Simulation summary

* Mg5Pt6Zn [Cmmm]: DFT-r2SCAN N(E$_{F}$) including spin-orbit coupling 0.21 per eV per atom, cohesive energy per atom with spin-orbit coupling (SOC) 4.24 eV/atom
* Ta5Tc4Os [P4/mmm]: DFT-r2SCAN N(E$_{F}$) including spin-orbit coupling 0.26 per eV per atom
* cubic Ga$_{16}$Ru$_{7}$Hf$_{6}$ [Fm-3m]: DFT-r2SCAN N(E$_{F}$) including spin-orbit coupling 0.42 per eV per atom
* orthorhombic AuPd$_{2}$Zr$_{2}$ [Cmcm]: DFT-r2SCAN N(E$_{F}$) including spin-orbit coupling 0.57 per eV per atom
* antiperovskite TlTi$_{3}$C: DFT-r2SCAN N(E$_{F}$) including spin-orbit coupling 0.57 per eV per atom
* Ba3Rh2Sn4 [C2/m]: DFT-r2SCAN N(E$_{F}$) including spin-orbit coupling 0.54 per eV per atom
* CaAu5 [F-43m]: DFT-r2SCAN N(E$_{F}$) including spin-orbit coupling 0.28 per eV per atom
* cubic TaMn$_{2}$Si [Fm-3m]: DFT-r2SCAN N(E$_{F}$) including spin-orbit coupling 0.66 per eV per atom, cohesive energy per atom with spin-orbit coupling (SOC) 4.92 eV/atom
* orthorhombic Au$_{2}$LaSr [Amm2]: DFT-r2SCAN N(E$_{F}$) including spin-orbit coupling 0.66 per eV per atom
* AgAu8Zn2 [C2/m]: DFT-r2SCAN N(E$_{F}$) including spin-orbit coupling 0.28 per eV per atom
* rhombohedral PaY$_{3}$Rb$_{4}$Se$_{8}$ [R-3m]: r2SCAN+rVV10 N(E$_{F}$) including spin-orbit coupling 0.49 per eV per atom
* monoclinic AgPt$_{2}$Sr$_{4}$ [Cm]: DFT-r2SCAN N(E$_{F}$) including spin-orbit coupling 0.35 per eV per atom